First-principles data

formula	space group	functional	m<sub>e</sub>* [mₑ]
NbO<sub>6</sub>OsRb	Cm	r²SCAN	11.00
GdCrSeO6	P-31c	r2SCAN+U	2.00
KNaCuBr4	P-1	r2SCAN+rVV10	2.00
B<sub>3</sub>EuLiS<sub>6</sub>	Cc	r²SCAN	3.10
AgF<sub>7</sub>Sr<sub>3</sub>	Cmcm	r²SCAN	0.70
K2NaCdBr5	Cmc21	r2SCAN+rVV10	0.42
H<sub>2</sub>KPS<sub>2</sub>	C2/c	r²SCAN	0.84
K<sub>3</sub>MoO<sub>4</sub>	Pmn2<sub>1</sub>	r2SCAN+U	0.77
BiNiO<sub>3</sub>	R3	r2SCAN+U	2.00
Br<sub>2</sub>PtS	P-1	r2SCAN+rVV10	0.73
AgCl<sub>6</sub>HfLi	P-31c	r²SCAN	1.30
C<sub>16</sub>H<sub>20</sub>N<sub>6</sub>O<sub>8</sub>Zn	P-1	r2SCAN+rVV10	2.90